At the RPBE//rev-vdW-DF2 level, SiI2* on Co/Si-terminated CoSi(100) (remark: the same calculation in rev-vdW-DF2 missed its lab check on binding energies; some starts fell apart, so it may be short-lived) shows a harmonic free energy of adsorption at 10 Pa (200 °C) of -1.03 eV, a harmonic free energy of adsorption at 10 Pa (300 °C) of -0.76 eV and a harmonic free energy of adsorption at 10 Pa (400 °C) of -0.49 eV.
At the HSE06 ΔSCF on r2SCAN+rVV10 geometries level, an F atom (in F4W; bonded to W; one of 3 alike) of reacted WF6 (split into F4W (on N and Si) and 2 × F (on Si)) on pristine β-Si3N4(0001) (adsorbed at an areal density of 0.67/nm²) (remark: its lab check passed, but had no case like this; the surface is metastable, as it has a lower form; other products may be lower; less sure, as electrons probably drifted into a level that the hole pulls down) shows a core-level F 1s binding energy (from the vacuum level of the adsorbate-free surface, calibrated to one measured line) of 692.23 eV.
At the rev-vdW-DF2 level, the reaction SiHI* → SiH* + I* on Si-terminated ZrSi2(021) (axes c < a < b) (remark: not checked against measurements) shows a reaction energy (each species adsorbed separately) of -0.95 eV.
According to r2SCAN+rVV10, a free-standing (-111) slab of monoclinic (P21/c) HfO2 with 6 cation layers (clean surfaces, 2 Sc substituting for Hf and 1 O vacancy per 44 Å² cell, dopants in the central layers) (remark: not checked against measurements) has a mean effective coordination number of Sc of 5.8, a mean bond length of Sc of 2.108 Å, a mean Bader charge of Sc of 2.09 e, a shortest distance from Sc to Sc of 4.26 Å, a shortest distance from Sc to O vacancy of 2.23 Å and a mean change in the bond vectors far from the dopants of 0.04 Å.
According to DLPNO-CCSD(T)/CBS//B3LYP-D4 plus ωB97M-V/SMD solvation with no outer waters, the aqueous equilibrium [SiO2F2]²⁻ + HF + H2O ⇌ [SiF3(OH)3]²⁻ (remark: not checked against measurements, and ωB97M-V/SMD's mean absolute error on binding constants is 8.1 log units) has a log10 of the equilibrium constant at 25 °C of 9.9.
At the B3LYP-D4/C-PCM level, the wet-etch step in which F⁻(aq) cleaves the Si-O bond of Si(OH)3-OB(OH)2 (model cluster for borosilicate glass) (3 additional explicit H₂O, etchant at 1 mol L⁻¹, associative reaction path) (remark: this method missed its lab check) shows a Gibbs energy rise at 25 °C (between the two points that set ωB97M-V's barrier) of 57.3 kJ/mol.
At the HSE06 level, a hydrogen-for-oxygen substitution in cubic Sc2O3 (remark: this method missed its lab check on levels) shows a zero phonon line (hole capture at charge 0) of 5.13 eV, a relaxation energy (hole capture at charge 0) of 0.94 eV, a mean phonon energy (hole capture at charge 0) of 69 meV, a lower bound on the Huang Rhys factor (hole capture at charge 0) of 13.6, a classical barrier to nonradiative capture (hole capture at charge 0) of 4.67 eV and an emission peak if radiative (hole capture at charge 0) of 4.19 eV.
According to r2SCAN, an O atom (bonded to 4 In; 3.12 Å from the defect) at an O vacancy holding two H (charge +2; as one H on metal and a hydroxyl; the missing O was bonded to 4 In; nearest metals In at 2.0 Å, In at 2.1 Å, In at 2.4 Å, In at 2.6 Å and In at 3.5 Å) in In-Zn-O in the amorphous phase (In:Zn at. ratio 1:1) (remark: not checked against measurements; a learned potential made the glass; without the cell's charged background, about 0.2 eV higher per unit of positive charge; with the core hole its sign may differ) has an initial-state O 1s binding-energy shift (relative to its element's mean in the defect-free film) of -0.06 eV and an initial-state O 1s binding-energy shift (relative to the same atom without the defect) of 0.05 eV.
According to PBEsol, anatase TiO2 with 2 Lu for Ti and 1 O vacancy in 16 formula units (lowest arrangement found, stress-free, space group P1, the ideal anatase cell's axes a ≤ b) (remark: the same calculation in PBEsol on the r2SCAN+rVV10 structure missed its lab check) has an optical permittivity along a of 6.17, an optical permittivity along b of 5.90 and an optical permittivity along c of 5.62.
At the HSE06 level, the oxygen vacancy in hafnon (HfSiO4) (charge +1, spin 1/2, about Cs symmetry, nucleus: O with 1 Si at 1.61 Å and 2 Hf at 2.22 to 2.23 Å, 1.61 Å from the atom with the most spin) (remark: this charge is never the stable one) shows a principal ¹⁷O hyperfine value (smallest in size) of -38.9 MHz, a principal ¹⁷O hyperfine value (middle in size) of -40.2 MHz, a principal ¹⁷O hyperfine value (largest in size) of -80.3 MHz and a core-polarization part of the isotropic ¹⁷O hyperfine coupling of 9.91 MHz.
At the ωB97X-D3(BJ) level, gaseous PbOCl2⁺ (doublet, cation of: dichlorooxolead) shows a zero-point energy of 0.105 eV.
According to optB88-vdW//rev-vdW-DF2, the decomposition of adsorbed Si2Cl6 to adsorbed SiCl2SiCl3 and adsorbed Cl on silicon-terminated TiSi(210) (indexed with b < c < a) (remark: the same calculation in rev-vdW-DF2 missed its lab check; DFT didn't follow the whole path; the saddle is mainly another motion than the bond's breaking) has an activation barrier from the adsorbed reactant of 0.10 eV and an energy of the transition state relative to the gas-phase reactant of -1.01 eV.
At the LAK with a full core hole on r2SCAN geometries level, an O atom (neighbours Zn at 1.96 Å (which has 4 O), Zn at 1.99 Å (4 O), Zn at 2.06 Å (5 O), In at 2.12 Å (5 O)) in amorphous In-Zn oxide (In:Zn = 1:3) (defect-free, quenched sample 2, 1 eV broadening, energy scale calibrated to ZnO's measured peak) (remark: such values missed their lab check; a learned potential made the glass) shows an onset of the O K-edge absorption (where the cross-section reaches 0.25 Mb) of 531.59 eV, a centroid of the O K-edge absorption (over 528 to 548 eV) of 538.55 eV, a peak energy of the O K-edge absorption (1st of 2 peaks) of 535.2 eV and a peak energy of the O K-edge absorption (2nd of 2 peaks) of 540.3 eV.
At the r2SCAN level, an O atom (bonded to 3 In; 3.91 Å from the defect) at an O vacancy holding two H (charge 0; as two H on metals; the missing O was bonded to 2 In and 1 Ga; nearest metals Ga at 1.9 Å, In at 2.1 Å, In at 2.2 Å, Ga at 3.6 Å and In at 3.7 Å) in In-Ga-O in the amorphous phase (In:Ga at. ratio 1:1) (remark: not checked against measurements; a learned potential made the glass; with the core hole its sign may differ) shows an initial-state O 1s binding-energy shift (relative to its element's mean in the defect-free film) of -0.50 eV and an initial-state O 1s binding-energy shift (relative to the same atom without the defect) of -0.02 eV.
According to HSE06, Ca6Ag16N (Im-3m) (r2SCAN structure) has a mean Fermi velocity of 6.54 ×10⁵ m/s.
According to r2SCAN, a Zn atom (bonded to 3 O; to 4 O without the defect; 3.97 Å from the defect) at interstitial H (charge -1; as a hydroxyl; nearest metals Ga at 2.3 Å, In at 2.4 Å, Ga at 2.4 Å, Ga at 2.6 Å and In at 3.0 Å) in glassy InGaZnO4 (remark: such values missed their lab check; a learned potential made the glass; metals trap two of the electrons, and in HSE06 such forms are almost never as stable as charge +1; includes a lasting rearrangement of the glass) has a quadrupole coupling C_Q of ⁶⁷Zn of -45.9 MHz and a field-gradient asymmetry η of 0.74.